Computed values

Formula, Symmetry, System, Theory, Theoretical electronic band gap [eV]
Sr2SnZrO6, P4/mmm, -, DFT (PBE), 3.79
anhydrite (CaSO4), -, +1.6% axial strain in the [100] direction, r2SCAN meta-GGA, 6.87
YScInN3, "P3m1, No. 156", -, DFT-LDA, 1.09
KLaAu4O8, I-4, -1% biaxial strain in the (001) plane, DFT (PBEsol), 1.52
CoNi3Si8, "Cmmm, No. 65", +2% axial strain in the [001] direction, DFT-LDA, 0.00
Cu2CdTiS4, "I-42m, No. 121", -, HSEsol, 1.74
CdZn3SO3, "Pm, No. 6", -, HSE06@PBE, 1.48
Sc2Ge3Se6, "R3m, No. 160", -, r²SCAN+rVV10, 0.00